DFT results

1. Ni substituting for Co at the coincidence interface of Si-terminated CoSi2(111) with β-Si3N4(0001), area per solute 0.49 nm², supercell with 4:1 surface cells, rotation angle 0°, in-plane strains in Si3N4 of -1.2% and -1.2%: r2SCAN (remark: not checked against measurements; an idealized interface, with no sites tried inside the Si3N4; depends on the coverage, as the cell is narrow; the fracture surfaces are metastable) substitutional-solute segregation energy to the CoSi2 fracture surface from bulk CoSi2 (negative for favorable segregation) -0.18 eV
2. reaction 11/3 AlH3(N(CH3)3)(g) + 1/2 [NiCl2]2(g) → NiAl3(s) + 2/3 AlCl3(g) + 11/3 N(CH3)3(g) + 11/2 H2(g): RPBE//rev-vdW-DF2 (remark: this method missed its lab check, putting depositions too far uphill) ΔE_elec of reaction -4.90 eV, free energy change of the reaction at 200 °C, 1 bar of each gas -8.13 eV, free energy change of the reaction at 300 °C, 1 bar of each gas -8.75 eV, free energy change of the reaction at 400 °C, 1 bar of each gas -9.38 eV
3. Si0.5Ge0.5(100)-(2×1), with one H on each dimer atom, etch step (*Ge)SiH3 + *Ge-H → *Ge + *Ge + SiH4(g) (SiH4 leaving, with a neighbour's H; once the site has reacted with 2 H2), at the Si that starts bonded to H at 1.48, H at 1.48, H at 1.49 and Ge at 2.39 Å, whose 2.39 Å bond breaks, 1.22 nm² cell: transition-state theory on rev-vdW-DF2//r2SCAN+rVV10 (remark: r2SCAN+rVV10 missed its lab check on barriers; one random arrangement of the alloy) barrier-crossing rate constant at 25 °C, expressed as log10(k/s⁻¹) -6.6, barrier-crossing rate constant at 250 °C, expressed as log10(k/s⁻¹) 2.2, barrier-crossing rate constant at 600 °C, expressed as log10(k/s⁻¹) 7.0
4. AbA/BcB/CaC/AbA/CaC/AbA-stacked 6-layer MoS2, site order: bottom to top, uppercase = anion: rev-vdW-DF2 (remark: not checked against measurements) avg. ESP at layer 2 atoms minus avg. ESP at layer 1 atoms (bottom-up numbering) -53.1 mV, avg. ESP at layer 3 atoms minus avg. ESP at layer 2 atoms (bottom-up numbering) -63.2 mV, avg. ESP at layer 4 atoms minus avg. ESP at layer 3 atoms (bottom-up numbering) -61.7 mV, avg. ESP at layer 5 atoms minus avg. ESP at layer 4 atoms (bottom-up numbering) 60.3 mV, avg. ESP at layer 6 atoms minus avg. ESP at layer 5 atoms (bottom-up numbering) -70.3 mV
5. transition state 1 in the aqueous-phase Ga–O scission of the Ga2O3 model cluster GaF2(H2O)-OGa(OH)2(H2O) by HCl, 3 further explicit waters, etchant at 1 mol/L, its parts already together, a path on which the metal first binds the new group; at this point: Ga-Cl forms: ωB97M-V/SMD//B3LYP-D4 Wiberg bond index (WBI) for the incipient Ga–Cl bond 0.20
6. Si dangling bond (backed by three C) with P in place of the Si near the interface of nitrided SiO2 on the polar faces of 4H-SiC, interface 1 of nitrided SiO2 on Si-face 4H-SiC (0001), 0.7 Å into the 4H-SiC: TASK (remark: one site in one model; the same calculation in HSE06 missed its lab check) ε(+1/0) − E_VBM, 4H-SiC 0.35 eV
7. second transition state for Si–O bond cleavage in SiF3-OSiH3 (SiO2 cluster model) by H3PO4 in aqueous solution, 2 further explicit waters, etchant at 1 mol/L, associative path; at this point: Si-O forms: ωB97M-V/SMD//B3LYP-D4 Si–O(leaving group) Wiberg bond index 0.64, intrinsic atomic orbital partial charge on the central silicon atom 2.01 e, IAO atomic charge on the departing O atom -1.00 e, Wiberg bond index (WBI) for the incipient Si–O bond 0.06
8. the aqueous cleavage of the B-O bond of B(OH)F-OSi(OH)3 (a cluster model of borosilicate glass) by HO2⁻ (keeping its O-O bond), 3 further explicit waters, etchant at 1 mol/L, associative path: ωB97M-V/C-PCM//B3LYP-D4 (remark: this method missed its lab check) effective activation Gibbs energy at 25 °C (maximum rise above the lowest preceding minimum, reactants included) 84.9 kJ mol⁻¹, log10 of the reaction rate per bond in 1/s from the Eyring equation at 25 °C with 1 M etchant -2.1
9. amorphous gallium zinc oxide with an atomic Ga:Zn ratio of 1:2, O atom (bonded to 3 Ga; 2.73 Å from the defect) at an O vacancy (charge 0; the missing O was bonded to 1 Ga and 2 Zn; nearest metals Zn at 1.3 Å, Ga at 1.6 Å, Zn at 2.2 Å, Zn at 3.4 Å and Ga at 3.4 Å): HSE06 on r2SCAN geometries (remark: such values missed their lab check; a learned potential made the glass) C_Q(¹⁷O) 5.08 MHz
10. HfSiO4 (amorphous), reaction Si-O + HCl → Si-Cl + H-O of one molecule with one Si-O bond, representative scissile bond of 1.62 Å, attacked Si center 4-fold coordinated by O, departing O 2-fold by Si with a bond angle of 138°: PBE0-D3(BJ) on r2SCAN+rVV10 geometries (remark: not checked against measurements; a learned potential made the glass; other bonds change too; the search is unsure in glasses with a metal) pre-reactive complex energy relative to the separated reactants (free molecule and empty glass) 0.86 eV
11. 4-atom Mg cluster on the Ir(111) surface, putative global minimum, unreacted with the surface: PBEsol (remark: the same calculation in r2SCAN+rVV10 missed its lab check) cluster binding energy per atom vs. separated adatoms on the surface (positive = bound) -0.14 eV, single-atom removal energy, referenced to an isolated adatom on the surface -0.27 eV, ΔE per atom relative to bulk metal -0.96 eV, Eb/n relative to isolated gas-phase atoms (positive = bound) 2.68 eV, E_frag (2 + 2 atoms, fragments adsorbed) -0.14 eV
12. amorphous indium gallium oxide with an atomic In:Ga ratio of 1:5, defects: none: LAK ΔSCF on r2SCAN geometries (remark: such values missed their lab check; a learned potential made the glass) Δ(mean ΔBE O 1s − In 3d) vs crystalline In2O3, highest among 8 quenched samples 0.44 eV, 1-standard-deviation spread of the change in the mean oxygen 1s minus indium 3d binding energy difference over 8 quenched samples 0.11 eV
13. SiH3Cl* → SiH3* + Cl* on TaSi2(10-12), Si-terminated, 3.9 N(CH3)2 nm⁻² precoverage, A = 1.53 nm²: optB88-vdW//rev-vdW-DF2 (remark: the same calculation in rev-vdW-DF2 missed its lab check on clean surfaces' barriers; the layer rearranges into a higher form than its reference, and a lower one may exist; it binds differently on the clean surface) transition-state destabilization relative to the clean surface, both energies referenced to the gas (positive = less stable) 1.19 eV
14. regular Ge-Ge bond decorated with 2 F near the Ge(001)/nitrided GeO2 interface, located in Ge, interface 2 at a distance of 1.1 Å: HISS (remark: one site in one model; includes a wider rearrangement of the stack; not checked against measurements) energy released on binding 2 free F atoms at constant charge +2 7.53 eV
15. ordered Hf0.5Zr0.5O2 (space group Pc), interstitial nitrogen atom (N_i), μ_tot(q = -2) = 1 μB, μ_tot(q = -3) = 0 μB: DD-r2SCAN (remark: one charge is never the lowest (negative U); the same atoms are lower as another defect; the host also self-traps holes; such values missed their lab check) FWHM at 0 K of the luminescence from hole capture by a centre of charge -3 0.54 eV
16. TiI4 adsorbed on the Al-terminated Al3Ti(110) surface pre-covered by 17.1 H nm⁻², A = 1.4 nm²: r2SCAN+rVV10//rev-vdW-DF2 (remark: the same calculation in rev-vdW-DF2 missed its lab check on clean surfaces; the surface itself rearranges; the layer rearranges into a higher form than its reference, and a lower one may exist; an adsorbed state may be short-lived; it may split as it lands; may include the slab's own magnetism; the search may have missed a lower arrangement of the layer) E_ads − E_ads(clean surface), positive if weaker 1.26 eV
17. diffusion of the Co self-interstitial along the coincidence interface of B20 CoSi(001) with Ta-terminated WC-type TaN(0001), matched at 8:21 surface cells, rotated by 0°, TaN strained by -0.5% and -1.5%: r2SCAN (remark: this method missed its lab check; an idealized interface; the defect's lowest form includes an antisite, and might come apart; the host has moments that may be an artifact; not relaxed in its magnetic state; r2SCAN probably overstates its magnetism; may not be fully relaxed; the interface was relaxed in a higher electronic state) activation energy for migration along [100] 2.07 eV, activation energy for migration along [010] 2.07 eV, lowest-direction migration energy relative to bulk 0.67 eV, migration barrier in the easiest direction minus the bulk's, plus the segregation energy -2.44 eV
18. SiO2 on the polar faces of GaN, Si atom (bonded to 3 O at 1.63 to 1.65 Å and 1 Si at 2.36 Å; 1.5 Å from the defect's centre; 4.3 Å into the amorphous SiO2 from the interface at the N face (000-1) of GaN) at an O vacancy (charge 0; 4.1 Å into the amorphous SiO2 from the interface at the N face (000-1) of GaN) in a stack: r2SCAN ΔSCF on HSE06 geometries (remark: atoms' shifts narrowly missed their lab check; one small model of the interface; the frozen core made Si's shifts 12% too large in test molecules) Si 2p core-level shift (CLS) referenced to the same atom in the defect-free cell -0.77 eV
19. platinum cobaltate (CoPtO2) (space group R-3m), (0001) single crystal, transport along [11-20], fully diffuse surface scattering (p = 0): r2SCAN + a Boltzmann size-effect model (remark: not checked against measurements; its bulk resistivity comes from a calculation that missed its lab check) electrical resistivity as a 5 nm thin film at 295 K 2.81 μΩ-cm, electrical resistivity as a 10 nm thin film at 295 K 2.56 μΩ-cm, electrical resistivity as a 20 nm thin film at 295 K 2.45 μΩ-cm
20. dangling bond on a Ga atom bonded to three N, with O added, near the interface of Si3N4 on the polar orientations of Al0.25Ga0.75N, depth 0.6 Å in Al0.25Ga0.75N from interface 1 between metal-polar (0001) Al0.25Ga0.75N and Si3N4: r2SCAN (remark: one site in one model; the site was built around H, so may be tight; a lower structure may be missing; the passivant also bonds to other atoms; not checked against measurements) ΔE(passivation) with O2 molecules as the source or sink of atoms, for εF at midgap in Al0.25Ga0.75N (negative values exothermic) -3.41 eV, passivation reaction energy (negative if exothermic) from H2O, releasing H2 (Fermi level at mid-gap of Al0.25Ga0.75N) -0.93 eV
21. pristine am-Al2O3 surface, C atom (in CH3O; bonded to 3 H and O) of reacted MeOH (split into CH3O (on Al) and H (on O)), adsorbed at a surface density of 0.90 × 10¹⁴ per cm²: HSE06 ΔSCF on r2SCAN+rVV10 geometries (remark: not checked against measurements; one small patch, and a learned potential made the glass; other products may be lower) C 1s binding energy shift relative to C bonded to 3 H and O in gas-phase methanol -0.75 eV
22. amorphous CaMgSi2O6, reaction Si-O + HF → Si-F + H-O of one molecule with one Si-O bond, at one 1.65 Å bond picked as typical, with the attacked Si bonded to 4 O, and the leaving O to 2 Si at an angle of 121° to the bond, at the transition state: r2SCAN+rVV10 (remark: a learned potential made the glass; other bonds change too) r(Si_attacked–O_leaving) 1.83 Å, r(Si_attacked–F_molecule) 2.02 Å, distance between the attacking molecule's fluorine and the transferring hydrogen 1.68 Å, distance between the leaving-group oxygen and the transferring hydrogen 0.98 Å
23. ZrB2 (space group P6/mmm), Bi on Zr's site: r2SCAN (remark: not checked against measurements; may not be converged with the cell's size) dissolution energy of Bi with elemental bulk Bi and Zr as reference states 8.52 eV
24. 7.5 S/nm² adsorbed on the initially bare 4H-SiC (11-20) surface, reaction 1/2 S2(g) → S(surface), cell area 1.07 nm²: RPBE//r2SCAN+rVV10 (remark: r2SCAN+rVV10 missed its lab check on metals) ΔEr averaged over coverage from 0 to this value -1.74 eV, incremental reaction energy, averaged from 3.7 per nm² up to this coverage -1.53 eV
25. the reaction HCN* → CH* + N* on Al-terminated D023-ZrAl3(110): r2SCAN+rVV10//rev-vdW-DF2 (remark: not checked against measurements) reaction energy for separately adsorbed reactants and products -1.13 eV
26. monoclinic hafnium oxide (space group P21/c), tin–lutetium defect pair (Sn_Hf–Lu_Hf), charge +1, spin 1, about C1 symmetry, nucleus: Lu with 7 O at 2.19 to 2.38 Å, part of the defect, 2.23 Å from the atom with the most spin: PBEsol on HSE06 geometries spin density integrated over the atom's Voronoi cell 0.024 electrons
27. tetragonal (P42/nmc) HfO2 with Sr on 6.25% of the cation sites and Nb on 12.5% of the cation sites, stress-free, one quasi-random Hf26Nb4Sr2O64 cell: r2SCAN+rVV10 (remark: the tetragonal cell is distorted, and is tetragonal only on average) ρ 9.446 g/cm^3, effective IR-active phonon frequency 222 cm⁻¹
28. a 6-layer stack of WS2 in AbA BcB CaC BcB AbA BcB stacking, sites lettered from the bottom, anions in capitals: optB86b-vdW (remark: not checked against measurements) avg. ESP at layer 2 atoms minus avg. ESP at layer 1 atoms (bottom-up numbering) -49.6 mV, avg. ESP at layer 3 atoms minus avg. ESP at layer 2 atoms (bottom-up numbering) -56.7 mV, avg. ESP at layer 4 atoms minus avg. ESP at layer 3 atoms (bottom-up numbering) 56.9 mV, avg. ESP at layer 5 atoms minus avg. ESP at layer 4 atoms (bottom-up numbering) 57.1 mV, avg. ESP at layer 6 atoms minus avg. ESP at layer 5 atoms (bottom-up numbering) -63.9 mV
29. gas-phase dissociative electron attachment e⁻ + Mg(EtCp)(NH2) → Mg(EtCp) + NH2⁻: ωB97M-V//ωB97X-D3(BJ) (remark: not checked against measurements) thermochemical threshold at 0 K 3.01 eV
30. AlTi2C (space group P63/mmc), diffusion of interstitial cadmium: optB86b-vdW on r2SCAN geometries (remark: not checked against measurements) in-plane migration barrier, (001) plane 0.21 eV, solution energy at the highest saddle point, relative to bulk Cd 1.70 eV
31. InGaZnO4 (amorphous, low density, 5.53 g/cm³), Ga atom (neighbours O at 1.83, 1.88 and 1.94 Å; H at 1.56 Å; nearest metal Zn at 3.02 Å; 1.56 Å from the defect) at an O vacancy with one H 2.7 Å away (charge -1; as H on metal; the missing O was bonded to 1 Ga and 2 Zn; the metals nearest to the vacant site are Ga at 1.4 Å, Zn at 1.8 Å, Ga at 2.9 Å, Zn at 3.4 Å and Ga at 3.7 Å): r2SCAN (remark: not checked against measurements; a learned potential made the glass; metals trap two of the electrons, and in HSE06 such forms are almost never as stable as charge +1; without the cell's charged background, about 0.2 eV higher per unit of positive charge; with the core hole its sign may differ) initial-state Ga 1s core-level binding energy shift relative to the Ga average in the defect-free film 0.03 eV, Ga 1s binding energy shift in the initial-state approximation, relative to the same atom without the defect -0.20 eV
32. wurtzite BeO (space group P63mc), B on Be's site, net spin 1 μB at charge 0 and 0 μB at charge -1: r2SCAN (remark: one charge is never the lowest (negative U); this method missed its lab check) (0/-1) acceptor level above the valence band 6.05 eV, (0/-1) acceptor level below the conduction band 2.50 eV